1. gas-phase dissociative electron attachment e⁻ + InMe(O2CH) → In(O2CH)⁻ + CH3: CCSD(T)//ωB97X-D3(BJ) (remark: not checked against measurements) 0 K thermochemical threshold energy 0.39 eV
2. thermal AB-cycle ALD of MoSi2 (A = MoI4, B = SiH3CH3) on Si-terminated tetragonal MoSi2(112), doses: 10 Pa for 2 s then 100 Pa for 10 s, with 5 s purges: a mean-field microkinetic model on optB88-vdW//rev-vdW-DF2 (worse than guessing on published processes) (remark: this model missed its lab check; growth from the precursor alone may be false; saturation is unsure, as dense layers rebuild the surface; self-limited growth, with solid C favoured; the amount may depend on the film's assumed reach) net Mo loading per cycle at T = 400 °C 27 atoms/nm², net Si loading per cycle at T = 400 °C 53 atoms/nm²
3. Ta–N bond cleavage in TaO(OH)2-NHTaO(OH)2 (a cluster model of an oxidized tantalum nitride surface) by OH⁻ in aqueous solution, 3 additional explicit water molecules, 1 M etchant, hydrolysis: ωB97M-V/SMD//B3LYP-D4 (remark: this method missed its lab check; the change with temperature is unreliable; the metal has fewer neighbors than in many solids, so may react far more easily than its film; the metal may hold too few waters; ωB97M-V's barriers on metals are below measured ones; forms with a further bridge, which can be much lower, were left out) ΔG‡(80 °C, largest rise from reactants or any earlier minimum) 35.1 kJ/mol, base-10 logarithm of the per-bond Eyring rate in s⁻¹ at 80 °C and an etchant concentration of 1 mol L⁻¹ 7.7
4. amorphous indium gallium zinc oxide with an atomic ratio of In:Ga:Zn = 4:2:3, O atom (of a hydroxyl; neighbours In at 2.14 Å (which has 6 O), In at 2.18 Å (6 O), In at 2.22 Å (6 O); H at 1.020 Å; 1.02 Å from the defect) at interstitial H (charge -1; as a hydroxyl; nearest metals Zn at 2.4 Å, Zn at 2.6 Å, Ga at 2.7 Å, In at 2.8 Å and In at 2.8 Å): LAK on r²SCAN geometries (remark: such values missed their lab check; a learned potential made the glass; metals trap two of the electrons, and in HSE06 such forms are almost never as stable as charge +1) C_Q (e²qQ/h) of ¹⁷O -3.86 MHz, quadrupole asymmetry parameter η 0.33
5. sapphire (Al2O3), arsenic incorporated on the oxygen sublattice, charge 0, spin 1/2, about C2 symmetry, nucleus: O with 4 Al at 1.80 to 2.17 Å, 2.82 Å from the atom with the most spin, mean of 2 alike: r²SCAN on HSE06 geometries (remark: in a test radical the isotropic part was over 25% off the all-electron value) ¹⁷O Fermi contact term -8.57 MHz, A_dip(¹⁷O) (A∥ = A_iso + 2A_dip) -2.25 MHz
6. Sb-doped 3C-SiC (F-43m, 7.6×10²⁰ cm⁻³, 1.56% of C sites substituted), periodically doped with neutral impurities, r2SCAN cell parameters from before doping, excluding SOC: TASK on r²SCAN geometries (remark: not checked against measurements; the valence band edge is ill-defined) computed ⟨E⟩ − E_v of the impurity band in the bandgap 0.22 eV, computed lower edge of the impurity band (IB) in the bandgap relative to E_V 0.02 eV, computed highest energy of the in-gap dopant band relative to the VB edge 0.37 eV, fractional occupation of the impurity band in the band gap 100 %, degree of localisation on Sb of the impurity band in the gap 27 %, proportion of the impurity-induced gap states on the antimony atom's nearest neighbours 10 %
7. amorphous In-Ga-Zn oxide (In:Ga:Zn = 10:1:1), Ga atom (bonded to 4 O; 3.59 Å from the defect) at an O vacancy holding two H (charge +2; as one H on metal and a hydroxyl; the missing O was bonded to 3 In; nearest metals In at 1.8 Å, In at 2.3 Å, In at 2.3 Å, In at 3.2 Å and In at 3.6 Å): HSE06 on r²SCAN geometries (remark: such values missed their lab check; a learned potential made the glass) ⁷¹Ga quadrupole coupling constant (C_Q) 13.5 MHz
8. α-quartz SiO2 in P3221, trigonal, magnesium incorporated on the silicon sublattice, charge -2, atom: Si with 4 O at 1.55 to 1.65 Å, 3.1 Å from the defect: r²SCAN ΔSCF (remark: such values missed their lab check; the frozen core may make Si's shifts 10 to 20% too large) E_B(Si 2p) − E_B(Si 2p, perfect crystal) -2.62 eV, initial-state Si 2p binding-energy shift with respect to the pristine crystal -2.60 eV, final-state contribution to the Si 2p core-level shift relative to the perfect crystal -0.02 eV
9. amorphous InGaZnO4, In atom (bonded to 6 O at 2.06 to 2.36 Å), melt-quench model no. 8, without defects: LAK on r²SCAN geometries (remark: such values missed their lab check, which had only other elements; a learned potential made the glass) QCC C_Q for In-115 -294 MHz
10. H3PO4-assisted hydrolysis of the Si–N bond in the silicon nitride cluster model Si(NHSiH3)F2-NHSiH3 in aqueous solution, 3 additional explicit water molecules, 1 M etchant, associative mechanism: r²SCAN-D4/SMD//B3LYP-D4 (remark: this method missed its lab check) Gibbs free energy of the third intermediate (adduct) relative to the separated reactants at 25 °C 7.6 kJ/mol, G_rel (TS4, Si-O formation, 25 °C, zero at separated reactants) 28.0 kJ/mol, G(INT4, adduct) − G(separated reactants) at 25 °C -25.0 kJ/mol, Gibbs free energy of the fifth intermediate (adduct) relative to the separated reactants at 25 °C -36.2 kJ/mol, Gibbs energy of the sixth transition state relative to the separated reactants (Si-O breaks and 3 H transfers, 25 °C) 24.2 kJ/mol, ΔG(INT6) vs. separated reactants (adduct, 25 °C) 1.6 kJ/mol
11. non-crystalline In-Ga oxide of metal composition In:Ga = 1:1, In atom (neighbours O at 2.08, 2.10, 2.13 and 2.33 Å; nearest metal Ga at 3.05 Å; 1.89 Å from the defect) with the most spin in its sphere at an O vacancy (charge +1; the missing O was bonded to 1 In and 2 Ga; nearest metals Ga at 1.7 Å, In at 1.9 Å, Ga at 2.6 Å, Ga at 3.3 Å and In at 3.4 Å): r2SCAN (remark: a learned potential made the glass; this form is never the stable one in HSE06) s-orbital spin population in the atom's PAW sphere 0.068 electrons, p-electron spin moment of the atom within its PAW sphere 0.083 electrons, net spin of d character in the atom's projector augmented-wave sphere 0.009 electrons
12. 4H-SiC (P63mc) with Bi on 2.08% of the Si sites (1.0×10²¹ cm⁻³), periodic array of neutral dopants, site beside 4 C (quasi-cubic), at the undoped r2SCAN lattice, site symmetry 3m, no spin-orbit coupling: TASK on r²SCAN geometries (remark: not checked against measurements; another form is close in energy, and other methods may prefer it) shift of the valence band maximum on doping, referenced to the host atomic cores -0.019 eV, unfolded spectral weight of the valence band maximum 96 %, Bi character at the top of the valence band 0.8 %, minority-minus-majority spin splitting of the valence band maximum (VBM) 0.007 eV, ΔE_C on doping (host-core aligned) -0.098 eV, fraction of spectral weight preserved at the conduction band edge 95 %
13. V_In with added H near the a-HfO2/a-In2O3 interface, depth in a-In2O3 = 3.0 Å, relative to interface 1: r2SCAN (remark: one site in one model; includes a wider rearrangement of the stack; not checked against measurements) passivation reaction energy referenced to H2 molecules, with the Fermi level at mid-gap of amorphous In2O3 (negative = exothermic) -3.22 eV
14. amorphous indium gallium zinc oxide with an atomic ratio of In:Ga:Zn = 2:2:1, Zn atom (bonded to 5 O; to 6 O without the defect; 3.96 Å from the defect) at interstitial H (charge +1; as a hydroxyl; nearest metals In at 2.4 Å, In at 2.6 Å, Ga at 2.7 Å, In at 3.1 Å and In at 3.3 Å): r2SCAN (remark: such values missed their lab check; a learned potential made the glass; includes a lasting rearrangement of the glass; the sign means little, as η is near 1) ⁶⁷Zn NMR quadrupolar coupling parameter C_Q 19.2 MHz, quadrupole asymmetry parameter η 0.96
15. amorphous indium gallium zinc oxide with an atomic ratio of In:Ga:Zn = 5:1:3, O atom (bonded to 1 In, 1 Ga and 1 Zn; 3.18 Å from the defect) at interstitial H (charge +1; as a hydroxyl; nearest metals Zn at 2.3 Å, In at 2.6 Å, In at 2.7 Å, In at 2.7 Å and Zn at 3.0 Å): LAK on r²SCAN geometries (remark: such values missed their lab check; a learned potential made the glass) C_Q (e²qQ/h) of ¹⁷O 5.33 MHz
16. N2H4(ads) → NH2NH(ads) + H(ads) on Ru(0001) at an O precoverage of 11.8 nm⁻², in-plane cell area 1.02 nm²: harmonic transition-state theory on optB88-vdW//rev-vdW-DF2 (remark: the same calculation in rev-vdW-DF2 missed its lab check on clean surfaces' barriers) log10 of the forward rate coefficient in s⁻¹ at 200 °C -1.2, log10 of the forward rate coefficient in s⁻¹ at 300 °C 1.4, log10 of the forward rate coefficient in s⁻¹ at 400 °C 3.2, log10 of the reverse rate coefficient in s⁻¹ per surface site at 300 °C, for unit coverages of the reacting species 3.4
17. non-crystalline In-Ga oxide of metal composition In:Ga = 1:5, Ga atom (bonded to 5 O; 3.99 Å from the defect) at an O vacancy holding one H (charge +1; as H on metal; the missing O was bonded to 3 Ga; nearest metals Ga at 2.0 Å, Ga at 2.2 Å, Ga at 2.7 Å, Ga at 3.0 Å and Ga at 3.3 Å): HSE06 on r²SCAN geometries (remark: such values missed their lab check; a learned potential made the glass; includes a lasting rearrangement of the glass) ⁷¹Ga quadrupole coupling constant (C_Q) 27.3 MHz
18. amorphous HfO2 with 6.7 F/nm², ligand transfer F* + NbCl5 → Cl* + NbFCl4, which hands Cl to a top Hf atom (originally bonded to 5 F and 1 O), surface area of 1.19 nm² per cell: transition-state theory on HSE06-D3(BJ)//r²SCAN+rVV10 (remark: r2SCAN+rVV10 missed its lab check on barriers; a higher saddle may lie on the way; a lower path may exist; one patch of a glass that a learned potential made; the barrier may be largely the molecule's release from another site; the products lie above the transition state; the surface is metastable, as it has a lower form) log10 of the surface reaction rate constant in s⁻¹ at 150 °C, from the adsorbed state 0.5, log10 of the surface reaction rate constant in s⁻¹ at 250 °C, from the adsorbed state 2.9, log10 of the surface reaction rate constant in s⁻¹ at 350 °C, from the adsorbed state 4.5
19. amorphous indium gallium zinc oxide with an atomic ratio of In:Ga:Zn = 2:1:3, Zn atom (neighbours O at 1.93, 2.09 and 2.12 Å; H at 1.62 Å; nearest metal Zn at 2.94 Å; 1.62 Å from the defect) at an O vacancy holding two H (charge 0; as two H on metals; the missing O was bonded to 1 In, 1 Ga and 2 Zn; nearest metals Ga at 1.9 Å, Zn at 2.1 Å, Zn at 2.1 Å, In at 2.4 Å and Zn at 3.3 Å): HSE06 on r²SCAN geometries (remark: such values missed their lab check; a learned potential made the glass) ⁶⁷Zn NMR quadrupolar coupling parameter C_Q -28.2 MHz, quadrupole asymmetry parameter η 0.25
20. dissociation of gaseous HfCl(NH3) into HfCl and NH3: PBE0-D3(BJ)//ωB97X-D3(BJ) (remark: not checked against measurements) BDE at 0 K 1.14 eV
21. gas-phase dissociative electron attachment e⁻ + GaMe(vinyl) → Ga(vinyl)⁻ + CH3: r²SCAN-D4//ωB97X-D3(BJ) (remark: not checked against measurements) 0 K thermochemical threshold energy 1.12 eV
22. H-terminated Ge(001)-(2×1) except at the reaction site, reaction SiHCl3(g) → SiHCl2* + Cl* (dissociative adsorption; SiHCl2 goes to the Ge atom and Cl to the Si atom) at the two atoms of one dimer (bare Ge and bare Si), A = 2.56 nm² per surface cell: transition-state theory on r²SCAN+rVV10 (remark: this method missed its lab check on barriers) lg(r/s⁻¹) per free surface site, gas → TS, 1 Torr, 300 °C 1.5, lg(r/s⁻¹) per free surface site, gas → TS, 1 Torr, 400 °C 1.5, lg(r/s⁻¹) per free surface site, gas → TS, 1 Torr, 500 °C 1.4, log10 of the surface reaction rate constant in s⁻¹, starting from the adsorbed state, at 300 °C 9.3, log10 of the surface reaction rate constant in s⁻¹, starting from the adsorbed state, at 400 °C 9.7, log10 of the surface reaction rate constant in s⁻¹, starting from the adsorbed state, at 500 °C 10.0
23. polar Pca2_1 Hf0.5Zr0.5O2(001) slab between the Ti faces of two TiN(111) electrodes shorted together, 8 cation planes thick, ordered alloy, rock-salt TiN strained to fit the film, abrupt single-domain model, polarization counted from cubic fluorite, polarized from bottom to top, with one O vacancy between cation planes 7 and 8 from the bottom, on a site that is fourfold in the bulk, one per 79 Å², neutral cell, planes counted from the interface that the polarization points away from: r²SCAN+rVV10 (remark: not checked against measurements; the film became distorted at an interface) g(E_F) for cation layer 7 0.14 per eV per cation, g(E_F) for cation layer 8 0.40 per eV per cation
24. β-Si3N4(0001) with 6.0 F and 6.0 NH per nm², after adsorbing 1.3 HF per nm², 1.50 nm² cell: r²SCAN+rVV10 (remark: a rebuilt layer, which a real surface needn't reach; from a provisional projection) average ICOHP of the F-Si bonds for added F coordinated to 1 Si -8.82 eV, mean BO(F–Si) by ICOBI, added F bonded to 1 Si 0.65